DFT results

crystal & symmetry & method & atomic volume [Å³ per atom] \\
\hline
Al4Si2SeS & P1 & WC & 22.5 \\